First-principles data

We ran DFT-r2SCAN on a phosphorus-for-oxygen substitution in paratellurite (tellurium dioxide) (remark: this charge state isn't settled) and found that its distance from the P atom to its nearest neighbour, Te (charge -1) is 2.40 Å and its displacement of the P atom from the lattice site (charge -1) is 0.56 Å.